CoCuAg8 (Cmmm) / r2SCAN (remark: not the ground state) / volume: 16.2 Å³ per atom
La3N2S (P-3m1) / r2SCAN+rVV10+SOC / volume: 20.5 Å³ per atom